Within ωB97X-D3(BJ), the transition state of the gas-phase protolysis Cu(P(CH3)3)(acac) + HCl → Cu(P(CH3)3)Cl + Hacac (singlet path; Hacac: acetylacetone (enol), acac: acetylacetonate) is found to have a H-O distance (forming bond) of 1.04 Å and a Mayer bond order between the bond-forming H and O atoms of 0.70.
the product complex for the gas-phase protonolysis reaction Hf(CH3O)3I + HI → Hf(CH3O)2I2 + CH3OH (2S+1 = 1) was studied in ωB97X-D3(BJ), where its H-O bond distance (bond that forms during the reaction) equals 0.97 Å and its Mayer bond order of the H–O bond formed in the reaction equals 0.93.
the transition state of the gas-phase protolysis Sc(acac)3 + HI → Sc(acac)2I + Hacac (singlet path, step 2 of 2; Hacac: acetylacetone (enol), acac: acetylacetonate) was studied in ωB97X-D3(BJ), where its H-O bond distance (bond that forms during the reaction) equals 1.05 Å and its Mayer bond order of the H–O bond formed in the reaction equals 0.68.
the transition state of the gas-phase reaction Mo(cyclo[CH2CHCHCHCHCHCH])(CO)2 + Si(OH)(OSiH3)3 → MoH(OSi(OSiH3)3)(cyclo[CH2CHCHCHCHCHCH])(CO)2 (singlet path; second reactant: a molecular model of a lone silanol; surface modeled: silica) was studied in ωB97X-D3(BJ), where its length of the breaking H–O bond equals 1.41 Å, its Mayer bond order for the H-O bond being cleaved equals 0.22, its Mo-H distance (forming bond) equals 1.70 Å, its Mayer bond order between the bond-forming Mo and H atoms equals 0.51, its Mo-O distance (forming bond) equals 2.18 Å and its Mayer bond order between the bond-forming Mo and O atoms equals 0.36.